Simulation summary

Within SevenNet-l3i5 (machine-learned potential), GaScGeSiO7 (#1) (remark: doubtful: the cell and its end members may not have kept one structure) is found to have an enthalpy of mixing ΔH_mix from the Cm end members Sc2GeSiO7 and Ga2GeSiO7 of 9.119 meV/atom.